Calculated properties

Sc2Al3Ge2 (C2/m) by MACE-MPA-0 (machine-learned potential) -> cell volume per atom 17.9 A^3/atom
Sc2FeZnB (C2/m) by r²SCAN -> a-axis lattice constant 6.619 angstrom, unit cell dimension b 6.615 angstrom, unit-cell parameter c 3.743 angstrom, crystal density 4.497 g/cm3, average nearest-neighbour interatomic distance 2.284 angstrom, average distance from B to its 2 nearest neighbors 1.872 angstrom